Calculated properties

Formula & Symmetry & System & Functional & Remark & Surface energy [J/m²] \\
\hline
Sr6BiS2ClF10 & I4mm & (001) surface & r2SCAN+rVV10 & - & 0.2 \\
HfLi$_2$Cs$_2$O$_4$ & C2/m, monoclinic & (11-1) surface plane & r²SCAN & - & 0.3 \\
AlCuSi$_2$As$_4$ & Pc, monoclinic & (001) surface plane & r²SCAN & may be polar & 0.8 \\
Tl2Sn2S3 & C2/c & (20-1) surface & r2SCAN+rVV10 & - & 0.3 \\